DFT results

Compound	Space group	System	Theory	Remark	Density of states within about 0.4 eV of the Fermi energy [states/eV per atom]
ordered ZrSe₁.₅Te₀.₅	Cc, monoclinic	-	rVV10	-	0.176
ordered YGa₀.₇₅Al₀.₂₅	Pmm2, orthorhombic	neutral Y monovacancy (V_Y) (next to 2 Al and 5 Ga), supercell of 32 atoms	DFT (LDA)	doubtful: the average over energy may be far from the value at the Fermi level itself, and can even change the other way	0.904